Calculated properties

We ran DFT-HSE06 on orthorhombic Cd$_4$MgS$_2$Se$_3$ (space group Imm2) (+1.5% biaxial strain in the (001) plane) and found that its calculated minimum direct band gap is 1.989 eV. We ran r²SCANh on rhombohedral SnPb$_2$Mg$_2$S$_5$ (space group R3m) (at 1 GPa) and found that its calculated minimum direct band gap is 1.433 eV. We ran revPBE0+SOC on CaLa2TiO6 (space group R3) (on the lattice of CaLa2HfO6) and found that its calculated minimum direct band gap is 5.938 eV. We ran r²SCANh on orthorhombic Ba$_3$SiO (space group Imma) (at 6 GPa) and found that its calculated minimum direct band gap is 0.395 eV. We ran N12-SX on SrCd2O3 (space group P-3m1) and found that its calculated minimum direct band gap is 2.223 eV. When monoclinic MgNaRbO$_2$ (space group C2/c) (-1.5% biaxial strain in the (001) plane) is calculated with DFT-HSE06, the calculated minimum direct band gap is 4.316 eV, the strain energy E$_s$ is 2.375 meV per atom and the average in-plane stress (tensile positive) is -1.522 GPa. When monoclinic Zn$_2$Mg$_3$STe$_4$ (space group Cm) is calculated with vdW-DF3-opt1, the calculated minimum direct band gap is 1.625 eV. When tetragonal Lu$_2$Ba$_2$O$_5$ (space group P4/mmm) (+3% biaxial strain in the (001) plane, other dimensions held) is calculated with DFT-HSE06, the calculated minimum direct band gap is 3.371 eV. When trigonal LuYCs$_2$S$_4$ (space group P$\bar{3}$m1) (on the lattice of Cs2LaLuS4) is calculated with DFT-HSE06, the calculated minimum direct band gap is 3.872 eV. We ran DFT (LDA) on monoclinic Pd$_2$Cl$_5$F$_3$ (space group Cm) (-1.2% biaxial strain in the (001) plane) (remark: doubtful: the gap is so narrow that the bands may be crossed or inverted) and found that its calculated minimum direct band gap is 0.092 eV. We ran DD-r²SCANH on tetragonal Ca$_4$AsS$_2$Cl (space group I4/mmm) and found that its calculated minimum direct band gap is 2.724 eV. We ran revM06 on tetragonal Si$_3$Ge$_2$Sn (space group I$\bar{4}$m2) and found that its calculated minimum direct band gap is 1.943 eV. As measured, unstrained Ag2CdGeS4 (orthorhombic, Pna2_1, Pna21) has a band gap of 2.32 eV. When Ag2CdGeS4 (space group I-4) (+2.25% biaxial strain in the (001) plane) is calculated with SCAN, the calculated minimum direct band gap is 1.171 eV. When NaO2Cl (space group C2/c) is calculated with DFT-HSE06, the calculated minimum direct band gap is 4.415 eV. We ran r²SCAN+D3(BJ)-ATM on tetragonal RaLi$_2$GeSe$_4$ (space group I$\bar{4}$2m) (+1.6% biaxial strain in the (001) plane) and found that its calculated minimum direct band gap is 1.860 eV. We ran DFT-HSE06 on Ba2TlSbO6 (space group I4/m) (at 4 GPa) and found that its calculated minimum direct band gap is 1.829 eV.